We ran HSE06 on r2SCAN geometries on a Zn atom (neighbours O at 1.93, 1.95 and 2.04 Å; H at 1.92 Å; nearest metal Zn at 2.95 Å; 1.92 Å from the defect) at an O vacancy holding one H (charge 0; as H on metal; the missing O was bonded to 2 Ga and 1 Zn; nearest metals Zn at 1.9 Å, Ga at 2.0 Å, Ga at 2.5 Å, Ga at 2.7 Å and Ga at 3.2 Å) in amorphous gallium zinc oxide with an atomic Ga:Zn ratio of 2:1 (remark: not checked against measurements; a learned potential made the glass; the isotropic part lacks core polarization; this form is never the stable one in HSE06) and found that its isotropic ⁶⁷Zn hyperfine coupling is 20.6 MHz, its principal ⁶⁷Zn hyperfine value (smallest in size) is 18.4 MHz, its principal ⁶⁷Zn hyperfine value (middle in size) is 18.9 MHz and its principal ⁶⁷Zn hyperfine value (largest in size) is 24.4 MHz.
When the gas-phase reaction Sn(hmds)2 + H2O → Sn(hmds)(OH) + SiMe3(NHSiMe3) (hmds: bis(trimethylsilyl)amido) is calculated with r2SCAN-D4//PBE0-D3(BJ) (remark: not checked against measurements; the reactants first form a complex; the barrier from the reactants' complex may be much higher), the activation enthalpy at 298 K (one step, from separated reactants) is -31.6 kJ/mol.
We ran DFT-PBEsol on layered h-GaN (constrained flat) doped with 4.17 cat.% Zn and with O on 4.17% of the anion sites (no applied stress, one SQS realization with cell contents Ga46Zn2N46O2) (remark: not checked against measurements) and found that its energy relative to the wurtzite phase is 442.3 meV per formula unit.
We ran r2SCAN with half a core hole on an O atom (neighbours Ga at 1.86 Å (which has 4 O), Zn at 1.98 Å (4 O), Zn at 2.24 Å (4 O), In at 2.25 Å (5 O); 2.43 Å from the defect) at an O vacancy (charge +2; the missing O was bonded to 2 In, 1 Ga and 1 Zn; nearest metals Ga at 2.1 Å, In at 2.4 Å, Zn at 2.6 Å, In at 2.8 Å and Zn at 3.2 Å) in amorphous-phase InGaZnO4 (broadened by 1 eV, energy scale aligned to the experimental peak of ZnO) (remark: not checked against measurements; a learned potential made the glass; includes a lasting rearrangement of the glass) and found that its peak cross-section of the O K-edge absorption (1st of 3 peaks) is 1.20 Mb, its peak cross-section of the O K-edge absorption (2nd of 3 peaks) is 0.86 Mb and its peak cross-section of the O K-edge absorption (3rd of 3 peaks) is 0.42 Mb.